First-principles data

[PBE] (010)-oriented HfTiSi2 surface [Pmc2_1], 5.1 Å film: mean distance to the nearest neighbour = 2.517 Å, distance between the film's outermost nuclei = 4.274 Å, shortest distance between two atoms = 2.393 Å
[PBEsol] (11-20)-oriented NiCuAl surface [P3m1], 5.3 Å film: mean distance to the nearest neighbour = 2.375 Å, distance between the film's outermost nuclei = 4.261 Å, shortest distance between two atoms = 2.309 Å
[PBE] ZrTiO4 [P21212], (001) surface, 11.4 Å film: mean distance to the nearest neighbour = 1.947 Å, distance between the film's outermost nuclei = 9.917 Å, shortest distance between two atoms = 1.887 Å
[PBE] SrPdZnSi2 [I-4m2], (100) surface, 8.5 Å film: mean distance to the nearest neighbour = 2.595 Å, distance between the film's outermost nuclei = 6.643 Å, shortest distance between two atoms = 2.406 Å
[PBEsol] Sn6MgZnO8, nanosheet: mean distance to the nearest neighbour = 2.097 Å, height between the outermost atoms = 2.407 Å, lattice constant a = 7.697 Å, lattice constant b = 15.20 Å, mean distance from Zn to its 4 nearest neighbours = 1.988 Å, mean distance from Mg to its 4 nearest neighbours = 1.986 Å
[PBEsol] (11-20)-oriented PbGeCSi surface [P3m1], 5.7 Å film: mean distance to the nearest neighbour = 2.070 Å, distance between the film's outermost nuclei = 4.664 Å, shortest distance between two atoms = 1.767 Å
[PBEsol] HfWN2 [P-6m2], (11-20) surface, 5.8 Å film: mean distance to the nearest neighbour = 2.082 Å, distance between the film's outermost nuclei = 4.506 Å, shortest distance between two atoms = 1.998 Å
[PBEsol] (100)-oriented CaCoNiP2 surface [I-4m2], 7.7 Å film: mean distance to the nearest neighbour = 2.305 Å, distance between the film's outermost nuclei = 5.934 Å, shortest distance between two atoms = 2.129 Å
[PBE+D3(BJ)] W2Se3Te [C2/m], nanosheet, 1 layer: mean distance to the nearest neighbour = 2.569 Å, height between the outermost atoms = 3.585 Å, lattice constant a = 3.342 Å, lattice constant b = 5.775 Å
[PBEsol] (010)-oriented Ag2PdSn surface [P2_1/m], 9.4 Å film: mean distance to the nearest neighbour = 2.759 Å, distance between the film's outermost nuclei = 7.332 Å, shortest distance between two atoms = 2.652 Å
[r2SCAN] HfZr3S2Se4Te2, sheet: mean distance to the nearest neighbour = 2.648 Å, height between the outermost atoms = 3.377 Å, lattice constant a = 7.650 Å, lattice constant b = 13.24 Å, mean distance from Hf to its 6 nearest neighbours = 2.689 Å, mean distance from Zr to its 6 nearest neighbours = 2.722 Å
[PBEsol] HgIn2, (100)-oriented slab, about 9 Å thick, with Zn for the outermost Hg: mean distance to the nearest neighbour = 2.933 Å, height between the outermost atoms = 6.908 Å, distance from a replaced site to the nearest atom of the rest of the film = 2.674 Å